Computed values

[DFT-HSE06] low quartz (silica), beryllium incorporated on the silicon sublattice, charge -1, spin 1/2, about C1 symmetry, nucleus: O with 1 Si at 1.61 Å and 1 Be at 1.65 Å, with the most spin (remark: the sign means little, as η is near 1): quadrupole coupling eQVzz/h of ¹⁷O = 7.98 MHz, field-gradient asymmetry η = 0.96
[r2SCAN on HSE06 geometries] monoclinic HfO2 (P21/c), As on Hf's site, charge 0, spin 1/2, about C1 symmetry, nucleus: O with 1 As at 1.81 Å and 2 Hf at 2.12 to 2.14 Å, 1.81 Å from the atom with the most spin (remark: this charge is never the stable one): quadrupole coupling eQVzz/h of ¹⁷O = -5.43 MHz, net spin on the atom (in its Voronoi cell) = 0.049 electrons
[r2SCAN on HSE06 geometries] InGaZnO4 (P2/m), interstitial F next to interstitial F, Ga and Zn ordered in rows, charge -1, spin 1/2, about Cs symmetry, nucleus: O with 2 Ga at 1.91 Å and 1 Zn at 2.24 Å, part of the defect and with the most spin (remark: this charge is never the stable one): quadrupole coupling eQVzz/h of ¹⁷O = -12.1 MHz, net spin on the atom (in its Voronoi cell) = 0.711 electrons
[r2SCAN on HSE06 geometries] α-alumina, arsenic incorporated on the aluminum sublattice, charge -1, spin 1/2, about C3 symmetry, nucleus: O with 3 Al at 1.82 to 1.92 Å and 1 As at 1.98 Å, 1.98 Å from the atom with the most spin, mean of 3 alike: quadrupole coupling eQVzz/h of ¹⁷O = 1.69 MHz, net spin on the atom (in its Voronoi cell) = 0.030 electrons